Simulation summary

Calculations on KScRu2O6(100) (Imm2, No. 44) (8.4 Å film) with BEEF-vdW (remark: doubtful: the run may have ended in a false, metastable or unconverged electronic or spin state) yield a DOS near EF (about ±0.2 eV) of 0.516 states/eV per atom, a spin polarization near the Fermi level of -12.51 % and a largest local magnetic moment (spin contribution) of 1.398 Bohr magnetons.